- Sn₉W₄S₂₃ (space group P3): HSE06+D3 computed Eg 0.78 eV
- Ba₃SrGa₃Al₃O₁₂Te (space group P1): HSE06 computed min. direct gap 3.29 eV, computed energy gap including spin-orbit interaction 3.10 eV
- Rh4AgIn5 (space group R-3m): r2SCAN, with independent particles k_film(193 nm) 1.98, refractive index n of the film at 193 nm 1.94, absorber thickness for OD = 3 at λ = 193 nm 53 nm
- NaMgBrCl₂ (space group Pnma), temperature: 300: Boltzmann equation in r2SCAN avg. lattice thermal conductivity (LTC) at 300 K with the r2SCAN meta-GGA 1.3 W m⁻¹ K⁻¹, lattice thermal conductivity along the least conductive direction at 300 K (BTE, r2SCAN) 1.22 W m⁻¹ K⁻¹, r2SCAN Boltzmann-transport lattice thermal conductivity anisotropy (highest/lowest direction) at 300 K 1.13, average phonon broadening relative to mode frequency at 300 K from the BTE with the r2SCAN functional 5.30 %, coherence fraction κC/(κP + κC) at 300 K from r2SCAN BTE calculations 27.00 %
- Ba₃Ti₃O₆(BO₃)₂ (space group P-62m): r2SCAN+rVV10 net magnetic moment μ 0.00 Bohr magnetons per atom
- Y₈Pt₈O₂₇ (space group C2): r²SCAN shear modulus 96 GPa, E 248 GPa
- V₂Se (space group P4/nmm): r2SCAN+rVV10 mean atomic volume 15.9 Å³ per atom
- CuAu₃Ga₃AlTe₈ (space group P-4): r2SCAN+rVV10 incompressibility 57 GPa
- CdPt3O7 (space group R-3): r²SCAN net magnetic moment μ 0.00 Bohr magnetons per atom
- NaMg4V3O12 (space group I-42d): r2SCAN, of the electrons alone, at long wavelengths birefringence Δn 0.072, RI 1.859
- (011)-oriented AuGa surface (space group Pnma): PBEsol surface energy γ 0.86 J/m²
- HfZrNi₂InBi (space group F-43m), temperature: 300: Boltzmann equation in PET-MAD, on a structure that the potential relaxed and DFT didn't mean LTC at 300 K (phonon Boltzmann equation, machine-learned force field) 6.53 W m⁻¹ K⁻¹, phonon thermal conductivity in the direction of highest conductivity at 300 K from Boltzmann transport calculations with an ML potential 6.53 W m⁻¹ K⁻¹, lowest directional lattice thermal conductivity at 300 K from the Boltzmann transport equation with a machine-learning interatomic potential 6.53 W m⁻¹ K⁻¹, ratio of maximum to minimum directional lattice thermal conductivity at 300 K from the Boltzmann transport equation with a machine learning interatomic potential 1.00, isotropic average of κl at 300 K in the absence of isotopic disorder (MLFF-based Boltzmann transport calculation) 6.56 W m⁻¹ K⁻¹, mode-averaged relative phonon linewidth ⟨Γ/ω⟩ (MLFF + BTE, 300 K) 0.85 %
- ZnGe3As2 (space group I-4m2), (107) surface: r²SCAN surface energy γ 0.83 J/m²
- HfGe₂N₄ (space group P-3m1): r²SCAN formation enthalpy -0.67 eV per atom
- MgZn₂O₃ (space group P3m1), temperature: 300: r²SCAN lattice thermal conductivity along the c axis at 300 K (BTE, r2SCAN) 17.65 W m⁻¹ K⁻¹, lattice thermal conductivity enhancement on isotopic purification at 300 K (r2SCAN) 8.0 %
- (10-14)-oriented CaAgI₃ surface (space group R-3): r²SCAN surface energy γ 0.14 J/m²
- YLF (space group P4/nbm), temperature: 100: HSE06 HSE06 lattice thermal conductivity κ_lat in the c direction at 100 K from the phonon Boltzmann equation 23.30 W m⁻¹ K⁻¹
- FeNbO4 (space group P-421m): r2SCAN+U largest atomic magnetic moment 3.99 μB, magnetisation μ0M 0.00 T, energetic preference for ferromagnetism over the lowest-lying alternative ordering -90 meV per magnetic atom
- CuCd₂GaSe₄ (space group I-42m): r²SCAN mean atomic volume 25.2 Å³ per atom
- (010)-oriented In₄Bi₃ surface (space group Cmcm): r2SCAN+rVV10 surface energy γ 0.75 J/m²
- Mg3CoO4 (space group R-3m): r2SCAN+U (remark: the magnetic order is undecided) net magnetic moment μ 0.38 Bohr magnetons per atom
- Bi₂CrRhO₆ (space group R3), wavelength: 193: HSE06 with independent particles, at long wavelengths n(0) (HSE06, IPA) 2.51, static-limit birefringence Δn(0) at the HSE06 independent-particle level 0.051
- Li₃MgGe₅ (space group Amm2): r²SCAN net magnetic moment μ 0.00 Bohr magnetons per atom
- Ba₄RuO₆ (space group R-3c): r²SCAN mean atomic volume 17.4 Å³ per atom
- Zr₅Te₃I (space group Cm): r²SCAN formation enthalpy -0.84 eV per atom
- Be₂Ga₂O₅ (space group Ima2): r²SCAN mean atomic volume 8.7 Å³ per atom
- Cu₃Ga₃Al (space group P-3m1): r²SCAN mean atomic volume 15.1 Å³ per atom
- Hf₃TiO₈ (space group P-43m): PBEsol net magnetic moment μ 0.00 Bohr magnetons per atom
- Ba₇Cd₂Zn₄Hf₄O₂₁ (space group C2/m): DD-RSH-CAM with spin-orbit coupling computed excess of the smallest direct bandgap over the fundamental bandgap at the DD-RSH-CAM level 0.70 eV
- MgZnF₄ (space group Cmmm), temperature: 300: Boltzmann equation in PET-MAD, on a structure that the potential relaxed and DFT didn't coherence fraction κC/κL at 300 K (MLIP, BTE) 4.00 %, relative contribution of four-phonon processes to the scattering of heat-carrying modes at 300 K, from the Boltzmann transport equation with a machine-learned potential 10.0 %, Λ50 at 300 K (phonon BTE, MLIP) 12.7 nm, κph(300 K) along a from Boltzmann transport with a machine-learned force field 8.38 W m⁻¹ K⁻¹, lattice thermal conductivity κb at 300 K from BTE calculations with an ML potential 8.30 W m⁻¹ K⁻¹, κL,c(300 K) from MLIP + phonon BTE 13.92 W m⁻¹ K⁻¹
- Pd2Pt3Se5 (space group P-43m): r²SCAN crystal density 9.96 g/cm3, energy above the convex hull of competing phases 91 meV per atom, cohesive energy 4.09 eV per atom, DOS at the Fermi level 0.60 per eV per atom
- Zr₃ON (space group R-3): r²SCAN shear modulus 112 GPa, E 283 GPa